1. GaZn₂Ni₃ (No. 164): r2SCAN field gradient Vzz (Zn) -0.17 ×10²¹ V/m², field gradient's asymmetry (Zn) 0.00, quadrupole coupling size (Zn) 0.516 MHz, highest NQR line (Zn) 0.155 MHz, field gradient Vzz (Ga) 0.75 ×10²¹ V/m², field gradient's asymmetry (Ga) 0.00
2. Al₆NiBa (No. 123): r2SCAN field gradient Vzz (Ba) 5.00 ×10²¹ V/m², field gradient's asymmetry (Ba) 0.00, quadrupole coupling size (Ba) 28.5 MHz, highest NQR line (Ba) 14.3 MHz, field gradient Vzz (Ni) -0.97 ×10²¹ V/m², field gradient's asymmetry (Ni) 0.00
3. Ca2Ag4Zn3Ga (P-4m2): r2SCAN field gradient Vzz (Ca) 1.11 ×10²¹ V/m², field gradient's asymmetry (Ca) 0.23, quadrupole coupling size (Ca) 1.09 MHz, highest NQR line (Ca) 0.233 MHz, field gradient Vzz (Ga) -4.56 ×10²¹ V/m², field gradient's asymmetry (Ga) 0.00
4. MoI₃ (No. 193): r²SCAN+U+rVV10 field gradient Vzz (Mo) -0.57 ×10²¹ V/m², field gradient's asymmetry (Mo) 0.01, quadrupole coupling size (Mo) 0.301 MHz, highest NQR line (Mo) 0.090 MHz, field gradient Vzz (I) -43.3 ×10²¹ V/m², field gradient's asymmetry (I) 0.27
5. NpPbAg₂I₈ (No. 2): r²SCAN+U field gradient Vzz (Ag) 4.96 ×10²¹ V/m², field gradient's asymmetry (Ag) 0.87, field gradient Vzz (Pb) -12.6 ×10²¹ V/m², field gradient's asymmetry (Pb) 0.86
6. VTmO₄ (No. 141): r2SCAN field gradient Vzz (V) -4.05 ×10²¹ V/m², field gradient's asymmetry (V) 0.00, quadrupole coupling size (V) 5.10 MHz, highest NQR line (V) 1.09 MHz, field gradient Vzz (O) 1.94 ×10²¹ V/m², field gradient's asymmetry (O) 0.78
7. Mg5In12Sn2 (C2/m): r2SCAN field gradient Vzz (Sn) 3.21 ×10²¹ V/m², field gradient's asymmetry (Sn) 0.18
8. HgCd2 (I4/mmm): r2SCAN field gradient Vzz (Cd) -10.8 ×10²¹ V/m², field gradient's asymmetry (Cd) 0.00
9. Ti₅GeSb₃ (No. 193): r2SCAN field gradient Vzz (Ge) 10.3 ×10²¹ V/m², field gradient's asymmetry (Ge) 0.00, quadrupole coupling size (Ge) 48.8 MHz, highest NQR line (Ge) 8.13 MHz, field gradient Vzz (Sb) -8.41 ×10²¹ V/m², field gradient's asymmetry (Sb) 0.96
10. Hf4GeC2Bi (P-6m2): r2SCAN field gradient Vzz (Ge) -19.5 ×10²¹ V/m², field gradient's asymmetry (Ge) 0.00, quadrupole coupling size (Ge) 92.3 MHz, highest NQR line (Ge) 15.4 MHz, field gradient Vzz (C) 0.16 ×10²¹ V/m², field gradient's asymmetry (C) 0.00
11. Pt₃PdSrB (No. 191): r2SCAN field gradient Vzz (Pd) -6.40 ×10²¹ V/m², field gradient's asymmetry (Pd) 0.00, quadrupole coupling size (Pd) 102 MHz, highest NQR line (Pd) 30.6 MHz, field gradient Vzz (B) -0.47 ×10²¹ V/m², field gradient's asymmetry (B) 0.00
12. In₇Ni₅Ca (No. 44): r2SCAN field gradient Vzz (Ca) 0.72 ×10²¹ V/m², field gradient's asymmetry (Ca) 0.26, quadrupole coupling size (Ca) 0.713 MHz, highest NQR line (Ca) 0.152 MHz
13. CoLiPO₄ (No. 62): r²SCAN+U field gradient Vzz (Li) -0.082 ×10²¹ V/m², field gradient's asymmetry (Li) 0.36, quadrupole coupling size (Li) 0.079 MHz, highest NQR line (Li) 0.040 MHz, field gradient Vzz (Co) 10.2 ×10²¹ V/m², field gradient's asymmetry (Co) 0.47
14. Na3Ba(O2)4 (I4/mmm): r2SCAN field gradient Vzz (Ba) 6.65 ×10²¹ V/m², field gradient's asymmetry (Ba) 0.00, quadrupole coupling size (Ba) 38.0 MHz, highest NQR line (Ba) 19.0 MHz, field gradient Vzz (O) 24.6 ×10²¹ V/m², field gradient's asymmetry (O) 0.14
15. LaY3Co8 (R3m): r2SCAN field gradient Vzz (La) 0.77 ×10²¹ V/m², field gradient's asymmetry (La) 0.00, quadrupole coupling size (La) 3.83 MHz, highest NQR line (La) 0.822 MHz
16. Bi₂Ba₆P (No. 14): r²SCAN+rVV10 field gradient Vzz (Bi) -15.0 ×10²¹ V/m², field gradient's asymmetry (Bi) 1, quadrupole coupling size (Bi) 153 MHz, highest NQR line (Bi) 23.4 MHz, field gradient Vzz (P) -1.32 ×10²¹ V/m², field gradient's asymmetry (P) 0.34
17. GaNb₄C₂Sb (No. 187): r2SCAN field gradient Vzz (Sb) -15.9 ×10²¹ V/m², field gradient's asymmetry (Sb) 0.00, quadrupole coupling size (Sb) 209 MHz, highest NQR line (Sb) 62.7 MHz
18. AlAgCaF₆ (No. 163): r2SCAN field gradient Vzz (Al) 0.34 ×10²¹ V/m², field gradient's asymmetry (Al) 0.00, quadrupole coupling size (Al) 1.22 MHz, highest NQR line (Al) 0.366 MHz, field gradient Vzz (F) 6.20 ×10²¹ V/m², field gradient's asymmetry (F) 0.54
19. Fe₂NdSi₂ (No. 139): r2SCAN field gradient Vzz (Fe) -1.53 ×10²¹ V/m², field gradient's asymmetry (Fe) 0.00, field gradient Vzz (Si) 2.23 ×10²¹ V/m², field gradient's asymmetry (Si) 0.00
20. SrSc2Ga4 (Immm): r2SCAN field gradient Vzz (Sr) 1.93 ×10²¹ V/m², field gradient's asymmetry (Sr) 0.94, quadrupole coupling size (Sr) 14.2 MHz, highest NQR line (Sr) 2.19 MHz, field gradient Vzz (Sc) -1.58 ×10²¹ V/m², field gradient's asymmetry (Sc) 0.16
21. ordered Ba₀.₅Sr₀.₅Au₂ (No. 191): r2SCAN field gradient Vzz (Ba) -2.32 ×10²¹ V/m², field gradient's asymmetry (Ba) 0.00, quadrupole coupling size (Ba) 13.3 MHz, highest NQR line (Ba) 6.63 MHz, field gradient Vzz (Sr) 0.96 ×10²¹ V/m², field gradient's asymmetry (Sr) 0.00
22. TcHfBa₂O₆ (No. 225): r2SCAN field gradient Vzz (O) 4.56 ×10²¹ V/m², field gradient's asymmetry (O) 0.05, quadrupole coupling size (O) 2.82 MHz, highest NQR line (O) 0.846 MHz
23. MnSrKCl₆ (No. 15): r²SCAN+U+rVV10 field gradient Vzz (K) -1.39 ×10²¹ V/m², field gradient's asymmetry (K) 0.14, quadrupole coupling size (K) 2.02 MHz, highest NQR line (K) 1.02 MHz, field gradient Vzz (Sr) 5.19 ×10²¹ V/m², field gradient's asymmetry (Sr) 0.05
24. Ga₂In₃Ca₂ (No. 12): r2SCAN field gradient Vzz (Ca) 0.82 ×10²¹ V/m², field gradient's asymmetry (Ca) 0.65, quadrupole coupling size (Ca) 0.806 MHz, highest NQR line (Ca) 0.165 MHz, field gradient Vzz (Ga) 3.68 ×10²¹ V/m², field gradient's asymmetry (Ga) 0.32